DFT results

formula, space group, case, functional, calculated max. energy gap near E_F [eV], calculated energy gap between occupied and unoccupied states [eV], expt.
α-tellurium dioxide, P4₁2₁2, "Cd replacing Te, 1 out of 16", optB86b-vdW, 2.292, 0.000, "undoped TeO2 (α, P41212): optical gap = 3.75 eV"
orthorhombic ordered Cd₀.₂Hg₀.₄Zn₀.₄Se, F222, -, HSE06, 0.943, 0.943, -
Ba2SrO3, Fddd, -, vdW-DF-cx, 2.279, 2.279, -
AlOCl, -, "neutral Al vacancy in a sheet, 24-atom cell", r²SCAN, 4.457, 0.000, -
half-Heusler PdZrGe, -, "Cu replacing Pd, 1 out of 16", PBEsol, 0.577, 0.000, -
Hf3PtS4Se4, Cm, "neutral S vacancy (site 1 of 4), 24-atom cell", evGW0@r²SCAN, 1.137, 1.137, -
tetragonal HfGeO₄ (hafnium germanate), P4̄2₁m, "Si replacing Ge, 1 out of 4", HISS, 5.688, 5.688, -
zinc aluminate spinel, Fd3̄m, -, SCAN+rVV10, 4.682, 4.682, -